Calculated properties

Within r2SCAN+rVV10, Cs3YSc2Te6 [C2/m] is found to have an electron effective mass at 2° from the a axis of 0.51 m₀, an effective mass of electrons along the crystallographic b axis of 0.52 m₀ and an effective mass of electrons at an angle of 2° to the normal of the ab plane of 0.77 m₀.
orthorhombic MgCu2In2 [Pmmn] was studied in r²SCAN, where its hyperbolic window width equals 0.00 eV and its mean imaginary part of the interband dielectric function from 800 to 2500 nm equals 22.
LiEuVF6 [C2/c] was studied in r2SCAN+U, where its closest V–F contact distance equals 1.98 Å, its closest Li–F contact distance equals 2.01 Å and its closest Eu–F contact distance equals 2.36 Å.
Within r2SCAN+rVV10, triclinic C24H32CuN8O4S2 [P-1] is found to have a conduction-band effective mass along a of 35 m₀.
Within r²SCAN, monoclinic GaAl(PO4)2 [C2] is found to have a mean Bader basin volume V_Bader of Ga of 8.7 Å³, a mean Bader basin volume V_Bader of Al of 3.5 Å³, a mean Bader basin volume V_Bader of P of 2.7 Å³ and a mean Bader basin volume V_Bader of O of 18.6 Å³.
rhombohedral SrCo(PO4)2 [R-3] was studied in r2SCAN+U, where its magnetic moment per atom equals 0.00 Bohr magnetons per atom.
tetragonal Sn3AsSe2 [I4/mmm] was studied in r2SCAN+rVV10, where its R(450 nm) equals 66 %, its R(550 nm) equals 69 %, its R(633 nm) equals 65 % and its R(650 nm) equals 65 %.
Within r2SCAN + SOC, orthorhombic AcCu2GaS4 [I222] is found to have a spin-splitting energy ΔE (VB) of 0.00 meV, an energy separation of the spin-split conduction bands of 1 meV and a conduction-band spin-splitting constant α of 0.07 eV Å.
BaSr2Ag2 [P21/m] was studied in r²SCAN, where its DOS(EF) equals 0.70 per eV per atom.
Within r²SCAN, Y6CTe3S2 [C2/m] is found to have a C-site Vzz of 0.08 ×10²¹ V/m², an EFG asymmetry (C) of 0.08, a S-site Vzz of -1.26 ×10²¹ V/m², an EFG asymmetry (S) of 0.11, an absolute value of the nuclear quadrupole coupling constant of sulfur of 2.12 MHz and a highest NQR transition frequency for S of 1.06 MHz.
La2Au3InGe4 [P-4m2] was studied in r²SCAN, where its mean Bader basin volume V_Bader of La equals 23.2 Å³, its mean Bader basin volume V_Bader of Au equals 24.5 Å³, its mean Bader basin volume V_Bader of In equals 21.1 Å³ and its mean Bader basin volume V_Bader of Ge equals 19.3 Å³.
Within r²SCAN, trigonal ScAgAu2Zn2 [P-3m1] is found to have a C_abs/V of a small sphere in water (400–700 nm) of 23 μm²/μm³ and a C_abs/V of a small sphere in water (700–1350 nm) of 3.7 μm²/μm³.
Within r²SCAN, tetragonal Ag2CuGeSe4 [I-4] is found to have a C_abs/V of a small sphere in water (400–700 nm) of 9.5 μm²/μm³ and a C_abs/V of a small sphere in water (700–1350 nm) of 13 μm²/μm³.
Within HSE06, orthorhombic Eu2SiN3 [Cmce] is found to have a computed energy band gap of 0.09 eV.
Within r²SCAN, tetragonal Y2InGa [P4/mmm] is found to have a computed energy band gap of 0.00 eV.
Within r²SCAN, hexagonal Y2Rh3Ge [P63/mmc] is found to have a real part of the relative permittivity at 633 nm of 6.8 and an ε2 at 633 nm of 26.
MnP-type PtGe [Pnma] was studied in r²SCAN, where its DOS(EF) equals 0.24 per eV per atom.
Within r²SCAN, monoclinic Mg2VN3 [C2/c] is found to have a mean Bader basin volume V_Bader of Mg of 4.9 Å³, a mean Bader basin volume V_Bader of V of 7.4 Å³ and a mean Bader basin volume V_Bader of N of 16.5 Å³.
Within r²SCAN, cubic Pd2ZnAl [Fm-3m] is found to have a closest Pd–Al contact distance of 2.63 Å and a closest Pd–Zn contact distance of 2.63 Å.
tetragonal WMnIr2 [I4/mmm] was studied in r²SCAN, where its computed energy band gap equals 0.00 eV.
triclinic C14H10O4N2 [P-1] was studied in r2SCAN+rVV10, where its me* equals 2.50 m₀.
Within r²SCAN, LaHfGe [I4/mmm] is found to have an electronic density of states N(EF) with SO coupling of 0.53 per eV per atom.
Within r2SCAN+rVV10, rhombohedral Ag3SnTe3 [R-3] is found to have a 4d orbital population per Ag atom (occupied states) of 9.9, a silver 4d band centre (filled states only, Fermi level at zero) of -4.27 eV, a 5s orbital population per Sn atom (occupied states) of 1.7, a tin 5s band centre (filled states only, Fermi level at zero) of -6.41 eV, a 5p orbital population per Sn atom (occupied states) of 2.0 and a 5s orbital population per Te atom (occupied states) of 1.8.
tetragonal Nb5VPt2 [P-4m2] was studied in r²SCAN, where its second-order elastic constant C11 equals 398 GPa, its second-order elastic constant C12 equals 127 GPa, its second-order elastic constant C13 equals 114 GPa, its second-order elastic constant C33 equals 390 GPa, its second-order elastic constant C44 equals 75.1 GPa and its second-order elastic constant C66 equals 71.0 GPa.